Computed values

With RPBE ΔSCF on r2SCAN+rVV10 geometries, we obtain for an O atom (in CO; bonded to C; O-C 1.21 Å) of the adsorbed product of the step Co(C5H5)(CO)* → Co(C5H5)* + CO* (earlier: CoCp(CO)2 dissociates at its bond to CO) on clean Al(111) (surface coverage 0.91 nm⁻²) (remark: not checked against measurements; the product may have lower forms) a ΔE_B(O 1s) + Φ(adsorbate-free surface), relative to gaseous (C5H5)Co(CO)2, O bonded to C of -4.70 eV.